Simulation summary

Calculations on Na2Ti3F8 (C2/m) with r²SCAN+U yield a compression modulus of 40 GPa.
With r2SCAN meta-GGA, we obtain for TcMn2B (#82) a mass per unit volume of 8.16 g/cm3, an energy relative to competing phases of 55 meV per atom, a crystal binding energy relative to isolated atoms of 4.94 eV atom⁻¹ and a D(EF) of 0.57 per eV per atom.
Calculations on NiRuCl6 (#146) with r²SCAN+U+rVV10 yield a modulus of elasticity in shear of 13 GPa and a tensile modulus of 33 GPa.
With r²SCAN+rVV10, we obtain for V2Bi (#139) a mass per unit volume of 8.95 g/cm3, a crystal binding energy relative to isolated atoms of 4.19 eV atom⁻¹ and a D(EF) of 0.395 per eV per atom.